Simulation summary

| Compound | Symmetry | Functional | Result |
|---|---|---|---|
| C3H3F3LiNO3S | P21/c | r2SCAN+rVV10 shifted to the HSE06 gap | RI (long-wavelength limit) 1.50; ion-clamped dielectric constant 2.24; index of refraction at 589 nm 1.51; long-wavelength refractive-index anisotropy 0.121; birefringence (λ = 589 nm) 0.127; Abbe number (νd) 73 |
| Bi2LaBaS6 | P21/c | r2SCAN shifted to the HSE06 gap + spin-orbit coupling | RI (long-wavelength limit) 3.08; ion-clamped dielectric constant 9.47; index of refraction at 589 nm 3.66; long-wavelength refractive-index anisotropy 0.333; birefringence (λ = 589 nm) 0.669; photon energy hν at the 1 per micron onset of direct absorption 1.56 eV |
| Cr4NiZnS8 | F-43m | r2SCAN shifted to the HSE06 gap | RI (long-wavelength limit) 2.98; ion-clamped dielectric constant 8.88; index of refraction at 589 nm 3.49; photon energy hν at the 1 per micron onset of direct absorption 1.81 eV; calculated energy difference ΔE (absorption onset minus band gap) 0.44 eV; photon energy hν at the 10 per micron onset of direct absorption 1.85 eV |
| Th3As2N2 | C2/m | r2SCAN shifted to the HSE06 gap | RI (long-wavelength limit) 3.43; ion-clamped dielectric constant 11.8; index of refraction at 589 nm 3.92; long-wavelength refractive-index anisotropy 0.389; birefringence (λ = 589 nm) 0.650; photon energy hν at the 1 per micron onset of direct absorption 1.37 eV |
| CuEuKH4 | P21/m | r2SCAN shifted to the HSE06 gap | RI (long-wavelength limit) 2.01; ion-clamped dielectric constant 4.03; index of refraction at 589 nm 2.28; long-wavelength refractive-index anisotropy 0.150; birefringence (λ = 589 nm) 0.339; photon energy hν at the 1 per micron onset of direct absorption 2.24 eV |
| K3CaMn2Br9 | P-3m1 | r2SCAN+U+rVV10 shifted to the HSE06 gap | RI (long-wavelength limit) 1.79; ion-clamped dielectric constant 3.21; index of refraction at 589 nm 1.83; long-wavelength refractive-index anisotropy 0.001; birefringence (λ = 589 nm) 0.000; Abbe number (νd) 28 |
| Cu2BaGeS4 | I-42m | r2SCAN shifted to the HSE06 gap | RI (long-wavelength limit) 2.53; ion-clamped dielectric constant 6.39; index of refraction at 589 nm 2.74; long-wavelength refractive-index anisotropy 0.179; birefringence (λ = 589 nm) 0.245; photon energy hν at the 1 per micron onset of direct absorption 2.66 eV |
| MgRb2IBr3 | Immm | r2SCAN+rVV10 shifted to the HSE06 gap | RI (long-wavelength limit) 1.74; ion-clamped dielectric constant 3.02; index of refraction at 589 nm 1.77; long-wavelength refractive-index anisotropy 0.027; birefringence (λ = 589 nm) 0.032; Abbe number (νd) 31 |
| C16H14ClNO3S | P1 | r2SCAN+rVV10 shifted to the HSE06 gap | RI (long-wavelength limit) 1.89; ion-clamped dielectric constant 3.56; index of refraction at 589 nm 1.99; long-wavelength refractive-index anisotropy 0.611; birefringence (λ = 589 nm) 0.784; Abbe number (νd) 9.4 |
| CeLaRb2Te4 | P2/m | r2SCAN+rVV10 shifted to the HSE06 gap | RI (long-wavelength limit) 2.28; ion-clamped dielectric constant 5.18; index of refraction at 589 nm 2.42; long-wavelength refractive-index anisotropy 0.125; birefringence (λ = 589 nm) 0.174; photon energy hν at the 1 per micron onset of direct absorption 3.25 eV |
| GeP2Se6 | R3 | r2SCAN+rVV10 shifted to the HSE06 gap | RI (long-wavelength limit) 3.13; ion-clamped dielectric constant 9.80; index of refraction at 589 nm 3.25; long-wavelength refractive-index anisotropy 0.516; birefringence (λ = 589 nm) 0.294; photon energy hν at the 1 per micron onset of direct absorption 1.34 eV |
| Tm2H4S | R-3m | r2SCAN shifted to the HSE06 gap | RI (long-wavelength limit) 2.59; ion-clamped dielectric constant 6.73; index of refraction at 589 nm 3.04; long-wavelength refractive-index anisotropy 0.180; birefringence (λ = 589 nm) 0.598; photon energy hν at the 1 per micron onset of direct absorption 2.10 eV |
| La3N2Br3 | Cmcm | r2SCAN+rVV10 shifted to the HSE06 gap | RI (long-wavelength limit) 2.29; ion-clamped dielectric constant 5.23; index of refraction at 589 nm 2.40; long-wavelength refractive-index anisotropy 0.136; birefringence (λ = 589 nm) 0.167; photon energy hν at the 1 per micron onset of direct absorption 2.60 eV |
| K8As2Te | Immm | r2SCAN+rVV10 shifted to the HSE06 gap | RI (long-wavelength limit) 2.34; ion-clamped dielectric constant 5.47; index of refraction at 589 nm 2.68; long-wavelength refractive-index anisotropy 0.038; birefringence (λ = 589 nm) 0.287; photon energy hν at the 1 per micron onset of direct absorption 1.32 eV |
| FeLa4Sb2S10 | Pbcm | r2SCAN shifted to the HSE06 gap | RI (long-wavelength limit) 2.70; ion-clamped dielectric constant 7.32; index of refraction at 589 nm 2.97; long-wavelength refractive-index anisotropy 0.103; birefringence (λ = 589 nm) 0.477; photon energy hν at the 1 per micron onset of direct absorption 2.03 eV |
| Na3TcF8 | Pm-3m | r2SCAN shifted to the HSE06 gap | RI (long-wavelength limit) 1.61; ion-clamped dielectric constant 2.61; index of refraction at 589 nm 1.64; Abbe number (νd) 34; photon energy hν at the 1 per micron onset of direct absorption 4.25 eV; calculated energy difference ΔE (absorption onset minus band gap) 0.01 eV |